{"compound": "Cd₆Hg₃Se₂Te₈Zn", "space_group": "C2", "method": "GGA-PBEsol", "average volume per atom [Å³/atom]": 31.9}